Crystal & Symmetry & Case & Method & Remark & Result \\
\hline
C at the Se position paired with a vacancy of Se across the layer in a free-standing 2H-WSe₂ monolayer & - & - & HSE06 & - & most stable charge with Fermi level in mid gap 0.00 e; highest stable charge 0.00 e; lowest stable charge -1 e \\
NH₃ adsorbed at the bare WC(0001) surface terminated by W atoms & - & undissociated, 1.14 molecules/nm² & rev-vdW-DF2 & - & shortest bond from adsorbate N to surface W 2.29 Å \\
an isolated pair of neutral Li and Cu atoms & - & lowest electronic state found, relative to the separate atoms & scalar-relativistic r²SCAN & not checked against measurements & interaction energy (0.7 Å apart) 63.87 eV; interaction energy (0.8 Å apart) 37.53 eV; interaction energy (0.9 Å apart) 22.40 eV; interaction energy (1 Å apart) 13.62 eV; interaction energy (1.1 Å apart) 8.372 eV; interaction energy (1.2 Å apart) 5.080 eV \\
the reaction Co(iPr-amd)2* + H* → Co(iPr-amd)* + HiPr-amd* on Si-terminated CoSi2(111) & - & HiPr-amd: N,N'-diisopropylacetamidine, iPr-amd: N,N'-diisopropylacetamidinate & r²SCAN+rVV10//rev-vdW-DF2 & the same calculation in rev-vdW-DF2 missed its lab check; the path may rise further; the barrier may be far too high, as the path may not begin at the reactant's lowest pose; only an estimate, as no saddle converged & activation barrier from the separately adsorbed reactants 1.67 eV \\
bare W(110) & - & reaction HfCp(NMe2)3 → Hf(C5H5)(NMe2)2* + NMe2* (HfCp(NMe2)3 = (cyclopentadienyl)tris(dimethylamido)hafnium) at a full inhibitor layer of butanethiol (bound by BuSH → C4H9* + S* + ½ H2; 2.7 per nm²), 1.48 nm² cell & optB88-vdW//r²SCAN+rVV10 & not checked against measurements; an unconfirmed saddle; the inhibitors move aside, over an unknown barrier & transition-state energy (relative to the separated reactants) 0.87 eV; activation barrier (from the adsorbed state) 2.01 eV; shift of the transition-state energy by the inhibitor (inhibited less uninhibited surface, each at its best site) 3.11 eV \\
HfO₂ in the monoclinic P21/c phase with cation-site fractions of 12.5% Y and 6.25% Si and a compensating O-site vacancy fraction of 3.12% & - & unstressed, disorder represented by a single Hf₂₆Y₄Si₂O₆₂ quasirandom cell & HSE06 & not checked against measurements & calculated band gap (counting any defect levels) 5.38 eV \\
diamond (C) & - & C vacancy (VC), charge +1, spin 1/2, about C2v symmetry, nucleus: C with 4 C at 1.50 to 1.56 Å, 1.5 Å from the atom with the most spin, mean of 4 alike & DD-PBE0 on HSE06 geometries & - & isotropic ¹³C hyperfine coupling a -14.2 MHz; axial ¹³C hyperfine coupling b (A∥ = a + 2b) 1.20 MHz; net spin on the atom (in its Voronoi cell) -0.001 electrons \\
N_O in a-InGaZnO₄ (cooling rate 270 K/ps) & - & nearest neighbors of the original O atom: Ga (1.88 Å), In (2.08 Å), Zn (2.28 Å), In (2.36 Å), EF = EC, vs. ½N₂ and ½O₂ & HSE06 (relaxed in HSE06) & a learned potential made the glass; not checked against measurements, and a related check on crystals missed; one site in one model & formation energy (charge 0) 4.68 eV; formation energy (charge -1) 3.51 eV \\
Nb3P & P42/n & - & optB88-vdW//rev-vdW-DF2 & not checked against measurements & formation energy (from solid Nb and black phosphorus) -0.62 eV/atom \\
clean (111) surface of copper & - & C atom (bonded to O and Co, and to Cu of the surface; one of 2 alike) of intact adsorbed CoCp(CO)2, coverage 1.14 × 10¹⁴ cm⁻² & r²SCAN ΔSCF on r²SCAN+rVV10 geometries & not checked against measurements & core-level C 1s binding-energy shift (relative to C bonded to O and Co in gaseous CoCp(CO)2, after adding the adsorbate-free surface's work function) -2.05 eV; initial-state part of the C 1s shift (relative to C bonded to O and Co in gaseous CoCp(CO)2, after adding the adsorbate-free surface's work function) 1.12 eV; final-state (screening) part of the C 1s shift (relative to C bonded to O and Co in gaseous CoCp(CO)2, after adding the adsorbate-free surface's work function) -3.17 eV \\
near-interfacial O_i defect in an a-Al₂O₃/a-InGa₃Zn₂O₈ stack & - & 0.9 Å into the amorphous InGa3Zn2O8 from interface 2, bonded to 1 Al + 1 In + 1 O at charge +2, bonded to 1 Ga + 1 In + 1 Zn at charge -2 & HSE06 & one site in one model; a metastable level; the glass itself may hold the carrier; not converged with the cell's size; this method missed its lab check & transition level above valence band of amorphous InGa3Zn2O8 (+2/+1) 0.96 eV; transition level below conduction band of amorphous InGa3Zn2O8 (+2/+1) 1.90 eV; transition level above valence band of amorphous Al2O3 (+2/+1) 0.58 eV; transition level below conduction band of amorphous Al2O3 (+2/+1) 4.86 eV \\
In1 P1 & - & Cd-on-In substitution (CdIn), -1 charge state, 1 × 10²⁰ defects per cm³, at 300 K within the relaxation time approximation, excluding scattering by free carriers & HSE06 (partly with r²SCAN force constants) + T-matrix and Boltzmann transport & the same calculation in r2SCAN missed its lab check on dopants that give free carriers; the defect's scattering is probably a little low & phonon frequency (below which 50% of the heat is carried) 1.4 THz; phonon mean free path (below which 50% of the heat is carried) 620 nm \\
amorphous 1:2:1 indium-gallium-zinc oxide & - & Ga atom (neighbours O at 1.80, 1.88, 1.88 and 1.89 Å; nearest metal Ga at 2.90 Å; 2.35 Å from the defect) at an O vacancy holding two H (charge +1; as H2; the missing O was bonded to 2 In, 1 Ga and 1 Zn; nearest metals Zn at 2.3 Å, In at 2.3 Å, In at 2.5 Å, Ga at 2.5 Å and In at 3.3 Å) & HSE06 on r²SCAN geometries & a learned potential made the glass; this form is never the stable one in HSE06 & net s spin on the atom (in its PAW sphere) 0.003 electrons; net p spin on the atom (in its PAW sphere) 0.004 electrons; net d spin on the atom (in its PAW sphere) 0.004 electrons \\
aqueous cleavage of the Si-Ge bond of Si(OSiH3)3-GeH3 (a cluster model of SiGe under its native oxide) by HF & - & 3 added explicit waters, c(etchant) = 1 mol/L, along the associative path & PBE0-D3(BJ)/SMD//B3LYP-D4 & this method missed its lab check; the change with temperature is unreliable; ωB97M-V's barriers for Ge and SiGe are far above those from measured etch rates & log10 of the Eyring rate per bond in s⁻¹ (80 °C, 1 mol/L of etchant) -1.0 \\
a-HfO₂/a-In₃GaZn₂O₈ interface with a nearby oxygen vacancy & - & 1.2 Å into the a-In₃GaZn₂O₈ from interface 1 & TASK & one site in one model; one charge is only metastable; the glass itself may hold the carrier; the defect moves or rebonds away from this site; a lower structure may be missing; the same calculation in HSE06 missed its lab check & transition level above valence band of amorphous In3GaZn2O8 (+2/+1) 2.56 eV \\
interstitial H in amorphous In-Zn-O with an In/Zn atomic ratio of 1/3 & - & - & DD-PBE0 & a learned potential made the glass; leaves out levels buried in the valence band; some of its traps are shallow in r2SCAN, and may ionise in a larger cell & standard deviation over sites of the filled Kohn-Sham level of H (charge -1) 0.23 eV \\